Computed values

amorphous SiO2 with 4.1 F per nm², reaction MoOCl4 → MoOCl4* (with its Mo=O added across a bond of the surface's Si, which opens), 1.45 nm² cell, gas at 10 Pa by transition-state theory on optB88-vdW//r2SCAN+rVV10 (remark: r2SCAN+rVV10 missed its lab check on sticking probabilities; a higher saddle may lie on the way; one patch of a glass that a learned potential made; the product can fall back, so it assumes a further step that takes 1 s; the slab has a lower form; with estimated vibrations) → log10 of the net rate per site in s⁻¹, ignoring competing reactions (150 °C) -12.3, log10 of the net rate per site in s⁻¹, ignoring competing reactions (250 °C) -12.6, log10 of the net rate per site in s⁻¹, ignoring competing reactions (350 °C) -12.9, log10 of the net rate per site in s⁻¹, ignoring competing reactions (450 °C) -13.0